DFT results

We ran DFT-HSE06 on Sc3AsS3 (Pc) and found that its theoretical band gap is 0.84 eV.
We ran PBEsol+U, of the electrons alone, at long wavelengths on K2CoTe2 (Ibam) and found that its refractive index is 2.381 and its birefringence is 0.537.
Measurements on MnI2 (P-3m1) find an ordered moment of 4.6 μB (hexagonal, for Mn, neutron diffraction). We ran r²SCAN+rVV10 on MnI2 (P-3m1) and found that its largest atomic moment is 4.54 μB, its magnetisation is 0.00 T and its lead of parallel spins over the best other order is -4 meV per magnetic atom.
When FeB2O4 (P-1) (element: Fe) is calculated with r²SCAN+U+V (U and V by linear response), the largest moment of an atom by r2SCAN+U+V is 3.52 μB.
We ran HSE06, on PBEsol's cells on Rb2Cd2Br5Cl (P4/m) and found that its HSE06 gap's slope with pressure is 125.2 meV per GPa.
When BeCr2B6 (P6/mmm) is calculated with DFT-r2SCAN, the density is 4.31 g/cm³, the energy above competing phases is 81 meV/atom, the cohesive energy is 5.51 eV/atom and the states at Fermi level is 0.21 per eV per atom.
When hexagonal Be3N2 is calculated with DFT-HSE06, the net magnetic moment is 0.00 μB per atom.
When InLiO2 (Fd-3m) is calculated with DFT-r2SCAN, the shear modulus is 48 GPa and the Young's modulus is 125 GPa.